Calculations on diffusion of interstitial lithium in Ta4N5 (tantalum nitride) [I4/m, No. 87] with DFT (r2SCAN) yield a Bader charge on Li in the most stable configuration of 0.89 e, a local magnetic moment on Li in the most stable configuration of 0 μB, a defect relaxation volume in the ground state of 1.7 Å3 and a d_min(Li-N) in the lowest-energy configuration of 2.12 Å. Calculations on Ir on B's site in Al7BN8 [Cm] (an ordered alloy) with DD-RSH-CAM (remark: spin-orbit coupling matters here, and is left out; less sure for a partly filled d or f shell) yield a double donor level (+2/+1) above E_v of 1.64 eV, a double donor level (+2/+1) below E_c of 4.26 eV, a donor level (+1/0) above E_v of 2.21 eV, a donor level (+1/0) below E_c of 3.68 eV, an acceptor level (0/−1) above E_v of 3.32 eV and an acceptor level (0/−1) below E_c of 2.57 eV.